{"formula": "cyclo[CCHCHCHCH] adsorbed on Mo/Si-terminated tetragonal MoSi2(110)", "xc": "optB88-vdW//rev-vdW-DF2", "remark": "the same calculation in rev-vdW-DF2 missed its lab check", "formation energy (against CH4(g) and H2(g)) [eV]": 5.10}
{"formula": "Ga vacancy near the interface of Al2O3 on GaN(0001)", "case": "6.1 Å into the GaN from interface 1, the Ga face, (0001), of GaN against Al2O3, at a site bonded to 4 N, Fermi level at the VBM of GaN, against α-Ga", "xc": "r2SCAN", "remark": "one site in one model; a broken-symmetry spin state; not checked against measurements", "formation energy (charge +1) [eV]": 7.40}
{"formula": "SiCl2N(CH3)2 on δ-Ni2Si(100), Ni-terminated, in the b < a < c axis setting", "xc": "r²SCAN+rVV10//rev-vdW-DF2", "remark": "the same calculation in rev-vdW-DF2 missed its lab check", "formation energy (against CH4(g), NH3(g), SiH4(g), HCl(g) and H2(g)) [eV]": -2.32}
{"formula": "Mo/N-terminated β-Mo2N(001) with adsorbed MoN(PF3)3", "xc": "r²SCAN+rVV10//rev-vdW-DF2", "remark": "the same calculation in rev-vdW-DF2 missed its lab check; the program warned about an electronic state", "formation energy (against Mo(s), HF(g), PH3(g), NH3(g) and H2(g)) [eV]": -8.22}
{"formula": "interstitial O near the interface of amorphous HfO2 on amorphous InGaZn4O7", "case": "1.9 Å into the amorphous HfO2 from interface 1, bonded to 2 Hf + 1 O at charge +2, bonded to 4 Hf at charge -2, Fermi level at the VBM of amorphous InGaZn4O7, against O2 molecules", "xc": "HSE06", "remark": "one site in one model; not checked against measurements", "formation energy (charge +1) [eV]": -0.32, "formation energy (charge 0) [eV]": 0.82, "formation energy (charge -1) [eV]": 2.94, "formation energy (charge -2) [eV]": 4.34}
{"formula": "interstitial O atom near the interface of a Si4O5N2 layer on Si(001)", "case": "5.0 Å into the amorphous Si4O5N2 from interface 2, bonded to 1 N + 1 Si at charge 0, bonded to 2 Si at charge -2, Fermi level at the VBM of Si, against O2 molecules", "xc": "HSE06", "remark": "one site in one model; its depth differs with its charge; not checked against measurements", "formation energy (charge -2) [eV]": 1.10}
{"formula": "an interstitial N2 molecule in amorphous In-Zn oxide (In:Zn = 1:3)", "case": "mean over sites beside voids, Fermi level at the conduction band minimum, against N2 gas", "xc": "HSE06", "remark": "a learned potential made the glass; not checked against measurements; without dispersion", "formation energy (charge 0) [eV]": 1.97}
{"formula": "cyclic adsorbate cyclo[C(CH2CH3)CH(O)CHCHCHCH] on a Ru(10-15) slab", "xc": "optB88-vdW//rev-vdW-DF2", "remark": "the same calculation in rev-vdW-DF2 missed its lab check", "formation energy (against CH4(g), H2O(g) and H2(g)) [eV]": 5.48}
{"formula": "an O vacancy holding one H in amorphous Ga-Zn oxide (Ga:Zn = 1:5)", "case": "mean over 5 sites with 1 Ga + 2 Zn around the site, Fermi level at the conduction band minimum, against ½O2 and ½H2", "xc": "HSE06", "remark": "a learned potential made the glass; not checked against measurements; some of its traps are shallow in r2SCAN, and may ionise in a larger cell", "formation energy (charge -1) [eV]": 4.37}
{"formula": "SiCl2N(CH3)2 adsorbed on Si-terminated PtSi(011) (axes b < a < c)", "xc": "rev-vdW-DF2", "remark": "this method missed its lab check", "formation energy (against CH4(g), NH3(g), SiH4(g), HCl(g) and H2(g)) [eV]": -1.93}
{"formula": "interstitial hydrogen near the interface between amorphous SiO2 and the underlying amorphous InGaZnO4", "case": "depth of 1.9 Å in amorphous InGaZnO4 from interface 2, 1 O neighbor(s) in charge state +1, 1 Zn neighbor(s) in charge state -1, E_F = E_VBM of a-InGaZnO4, referenced to molecular H2", "xc": "r2SCAN", "remark": "one site in one model; the H stays a proton, with its electrons on the stack's own atoms; not checked against measurements", "formation energy (charge 0) [eV]": 0.91}
{"formula": "CHC* on TiSi2(131) (C54 phase, Si/Ti termination, cell with a < b < c)", "xc": "RPBE//rev-vdW-DF2", "remark": "the same calculation in rev-vdW-DF2 missed its lab check", "formation energy (against CH4(g) and H2(g)) [eV]": 3.16}
{"formula": "CH2C(O)CHC(O)CO on Cu(111)", "xc": "r²SCAN+rVV10//rev-vdW-DF2", "remark": "the same calculation in rev-vdW-DF2 missed its lab check", "formation energy (against CH4(g), H2O(g) and H2(g)) [eV]": 8.71}
{"formula": "Ta vacancy (V_Ta) in amorphous Ru50Ta50", "case": "averaged over sites", "xc": "r2SCAN", "remark": "not checked against measurements; a learned potential made the glass; only 2 sites gave a value; sites were chosen for an easy hop of the host's atom", "formation energy (against bulk Ta) [eV]": 2.92}
{"formula": "O2 interstitial in amorphous InGaZnO4 with a low mass density of 5.53 g cm⁻³", "case": "void-adjacent site where it sits as triplet O2 in charge state 0, neither O bonded to a metal, E_F at the CBM, relative to O2 gas", "xc": "DD-PBE0", "remark": "a learned potential made the glass; not checked against measurements, and a related check on crystals missed; without dispersion; one site in one model; includes a lasting rearrangement of the glass", "formation energy (charge 0) [eV]": 0.49, "formation energy (charge -2) [eV]": -1.86}
{"formula": "atomic Co adsorbed on Co/Si-terminated CoSi(100) precovered with 8.5 SiCl per nm²", "case": "1.17 nm² cell", "xc": "optB88-vdW//rev-vdW-DF2", "remark": "the same calculation in rev-vdW-DF2 missed its lab check on clean surfaces; the layer rearranges into a higher form than its reference, and a lower one may exist; the search may have missed a lower arrangement of the layer", "formation energy (against Co(s)) [eV]": -0.79, "change in adsorption energy from the clean surface (positive if weaker) [eV]": -1.87}